First-principles data

Crystal	Symmetry	System	Theory	Result
CsNaTe	P4/nmm	in the unit cell of CsNaSe	GW (G₀W₀@PBE)	calculated smallest direct gap 3.707 eV
C2GeSi3	P3m1	-	DFT-PBEsol	energy of formation 0.04 eV per atom